First-principles data

formula & space group & case & functional & E_form [eV] \\
\hline
Sr7Os4O19 & C2/m & neutral v_O, O-rich growth conditions & r2SCAN & 2.40 \\
Cu2BeGeS4 & I-4 & neutral S vacancy, S-rich & r2SCAN & 2.43 \\
CuSbSe & Pmn21 & neutral Cu vacancy, Cu-rich & r2SCAN & 0.42 \\
Sr5Pt2Zn5 & C2/m & neutral v_Zn, Zn-rich growth conditions & r2SCAN & 0.52 \\
chalcopyrite LiInSe2 & I-42d & neutral In vacancy, In-rich & r²SCAN+rVV10 & 4.63 \\
pyrophanite (MnTiO3) & R-3 & neutral v_O, O-rich growth conditions & r²SCANh & 5.93 \\
pyrochlore FeF3 & - & neutral v_Fe, Fe-rich growth conditions & r²SCAN+U & 12.59 \\
Sr6La2Al5Ta3O24 & R-3m & neutral Al vacancy, Al-rich & r2SCAN & 12.37 \\
LaAuBi2 & P4/nmm & neutral v_Bi, Bi-rich growth conditions & r²SCAN+rVV10 & 0.79 \\
Fe4CoAl5 & P4/mmm & neutral v_Co, Co-rich growth conditions & r2SCAN & 1.49 \\
SiAs4Se8 & F-43m & neutral v_As, As-rich growth conditions & r²SCAN+rVV10 & 1.58 \\
thorutite (ThTi2O6) & - & neutral v_O, O-rich growth conditions & r2SCAN & 5.55 \\